Computed values

PBEsol gives S_{i} diffusion in rock-salt MgO (path: the lowest for long-range travel within one plane, charge +2) (remark: a rival form or path lies close; not checked against measurements) an activation volume for migration (positive when the barrier increases with pressure) of -1.9 Å3, a biaxial strain sensitivity of the activation energy for migration, (001) plane, tension positive, signed minimum over orientations of -118 meV/%, a strain derivative of the migration barrier for biaxial strain in the (001) plane (tensile positive), maximum over orientations of 98 meV/%, a min. dE_m/dε over orientations (uniaxial stress ∥ [110], tensile ε > 0) of -86 meV/% and a max. dE_m/dε over orientations (uniaxial stress ∥ [110], tensile ε > 0) of 108 meV/%.
r2SCAN predicts that Hf_{i} diffusion in CaF2 in Fm-3m (path: the lowest for long-range travel, charge +2) (remark: a rival form or path lies close; not checked against measurements) has an activation volume for migration (positive when the barrier increases with pressure) of 11.2 Å3.
DD-r²SCAN gives W_{i} diffusion in wurtzite BeO in P63mc (path: the lowest for long-range travel within one plane, charge +2) (remark: a rival form or path lies close; not checked against measurements) an activation volume for migration (positive when the barrier increases with pressure) of 2.4 Å3.
PBEsol gives Si_{i} diffusion in zinc-blende ZnS (path: the lowest for long-range travel, charge 0) (remark: a rival form or path lies close; a doubtful electronic state; not checked against measurements) an activation volume for migration (positive when the barrier increases with pressure) of -1.8 Å3, a biaxial strain sensitivity of the activation energy for migration, (001) plane, tension positive, signed minimum over orientations of -3 meV/%, a strain derivative of the migration barrier for biaxial strain in the (001) plane (tensile positive), maximum over orientations of 28 meV/%, a min. dE_m/dε over orientations (uniaxial stress ∥ [110], tensile ε > 0) of -32 meV/% and a max. dE_m/dε over orientations (uniaxial stress ∥ [110], tensile ε > 0) of 60 meV/%.
PBEsol gives Pd_{i} diffusion in alpha-quartz GeO2 in P3121 (path: the lowest for long-range travel along one line, charge 0) (remark: a rival form or path lies close; not checked against measurements) an activation volume for migration (positive when the barrier increases with pressure) of 1.3 Å3, a slope of migration energy vs. tensile biaxial strain in the (001) plane of -13 meV/%, a min. dE_m/dε over orientations (uniaxial stress ∥ [100], tensile ε > 0) of -33 meV/% and a max. dE_m/dε over orientations (uniaxial stress ∥ [100], tensile ε > 0) of 10 meV/%.
PBEsol gives La_{i} diffusion in anatase TiO2 in I41/amd (path: the lowest for long-range travel within one plane, charge +3) (remark: a rival form or path lies close; not checked against measurements) an activation volume for migration (positive when the barrier increases with pressure) of -8.7 Å3, a slope of migration energy vs. tensile biaxial strain in the (001) plane of -4 meV/%, a min. dE_m/dε over orientations (uniaxial stress ∥ [100], tensile ε > 0) of -48 meV/% and a max. dE_m/dε over orientations (uniaxial stress ∥ [100], tensile ε > 0) of 44 meV/%.
PBEsol gives B_{i} diffusion in sinoite (Si2N2O) (path: the lowest for long-range travel along one line, charge +3) (remark: a rival form or path lies close; not checked against measurements) an activation volume for migration (positive when the barrier increases with pressure) of -2.7 Å3, a slope of migration energy vs. tensile biaxial strain in the (001) plane of -76 meV/% and a dE_m/dε (uniaxial stress ∥ [100], tensile ε > 0) of -112 meV/%.
PBEsol gives Mn_{i} diffusion in monoclinic ZrO2 in P21/c (path: the lowest for long-range travel along one line, charge +2) (remark: a change of spin could lower the barrier; a rival form or path lies close; not checked against measurements) an activation volume for migration (positive when the barrier increases with pressure) of 4.4 Å3.
PBEsol predicts that Ta-vacancy-assisted migration of Ta-site Cu in rock-salt TaC (path: the lowest for long-range travel) (remark: a rival form or path lies close; not checked against measurements) has an activation volume for migration (positive when the barrier increases with pressure) of 7.0 Å3, a biaxial strain sensitivity of the activation energy for migration, (001) plane, tension positive, signed minimum over orientations of -263 meV/%, a strain derivative of the migration barrier for biaxial strain in the (001) plane (tensile positive), maximum over orientations of -246 meV/%, a min. dE_m/dε over orientations (uniaxial stress ∥ [100], tensile ε > 0) of -113 meV/% and a max. dE_m/dε over orientations (uniaxial stress ∥ [100], tensile ε > 0) of -99 meV/%.
PBEsol predicts that O-vacancy-assisted migration of O-site S in rutile SnO2 (path: the lowest for long-range travel along one line, charge +2) (remark: a rival form or path lies close; not checked against measurements) has an activation volume for migration (positive when the barrier increases with pressure) of -0.8 Å3, a slope of migration energy vs. tensile biaxial strain in the (001) plane of 76 meV/%, a min. dE_m/dε over orientations (uniaxial stress ∥ [100], tensile ε > 0) of -60 meV/% and a max. dE_m/dε over orientations (uniaxial stress ∥ [100], tensile ε > 0) of 90 meV/%.